Computed values

gas-phase reaction Mo(cyclo[CH2CHCHCHCHCHCH])(CO)2 + Si(OH)2(OSiH3)2 → MoH(cyclo[CH2CHCHCHCHCHCH])(OSi(OH)(OSiH3)2)(CO)2, second reactant: a molecular model of a geminal silanol; surface modeled: silica / ωB97M-V//ωB97X-D3(BJ) / Eckart tunneling correction factor for the highest transition state at 100 °C: 1 / Eckart tunneling correction factor for the highest transition state at 200 °C: 1 / Eckart tunneling correction factor for the highest transition state at 300 °C: 1 / Eckart tunneling correction factor for the highest transition state at 400 °C: 1
I-covered Cu(111) (1.1 I atoms per nm² on the terrace), etch step *Cu + *I → CuI(g) (the Cu is an adatom, and takes I from the terrace), surface area of 0.88 nm² per cell / r2SCAN+rVV10 / ZPVE correction to the reaction barrier: -0.01 eV / ΔE$_{ZPE}$ for the reaction to the separated products: -0.02 eV
InGaZnO$_{4}$ in the amorphous phase, Ga atom (bonded to 4 O at 1.81 to 1.92 Å), pristine structure from quench run 6 / HSE06 on r2SCAN geometries (remark: such values missed their lab check; a learned potential made the glass) / ⁷¹Ga QCC (C_Q): 19.8 MHz
reaction SeOCl(g) + e⁻ → SeO⁻(g) + Cl(g) / ωB97M-V//ωB97X-D3(BJ) (remark: not checked against measurements) / E$_{th}$ (thermochemical, 0 K): 0.85 eV
F_i at the Al$_{3}$Sc(111)/Ru(0001) CSL interface, solute in its most stable interstice, coverage 1 atom per 0.87 nm², 3 surface cells matched to 13, twisted by 16.1°, Ru lattice strained 2.7% and 2.7% / r2SCAN (remark: not checked against measurements; an idealized interface, with no sites tried inside the Ru) / energy change on segregation from an interstitial site in bulk Al$_{3}$Sc (negative if energetically favourable): -0.88 eV
rutile germanium dioxide in P4$_{2}$/mnm, #136, (Si$_{Ge}$ + H$_{i}$) complex, charge +1, atom: O with 1 H at 0.99 Å, 2 Ge at 2.02 Å and 1 Si at 2.04 Å, 1.0 Å from the defect / PBEsol ΔSCF on r2SCAN geometries (remark: such values missed their lab check) / O 1s binding energy shift with respect to the pristine bulk: 2.02 eV
bare silicon (001) surface with a 2×1 reconstruction, band of the wag of SbH2 bonded to Si (one mode per cell) at the reacting site after the step SbH3(g) → SbH2* + H* (at the two atoms of one dimer (bare Si and bare Si)), in-plane cell area of 2.4 nm² / rev-vdW-DF2 (remark: not checked against measurements; the product may have lower forms) / per-cell infrared absorption intensity for light polarized normal to the surface: 8.2 km/mol
the gas-phase dissociation TiClBr → TiBr + Cl / B2GP-PLYP-D3(BJ)//ωB97X-D3(BJ) (remark: not checked against measurements) / energy required to break the bond at T = 0 K: 5.06 eV